1. Cr8Re [I4/mmm]: r2SCAN, from the optical spectrum plasma energy of the free electrons 2.36 eV
2. NiV11O18 [P1]: r2SCAN, from the optical spectrum plasma energy of the free electrons 0.52 eV